{"compound": "ScLuTa2O8", "space_group": "P2", "system": "+3% uniaxial strain along [001], other dimensions held", "method": "PBEsol", "remark": "doubtful", "electron effective mass [electron masses]": 2.48}
{"compound": "Ga6AlP3As4", "space_group": "R3m", "system": "-1% biaxial strain in the (0001) plane", "method": "RPBE", "electron effective mass [electron masses]": 0.20}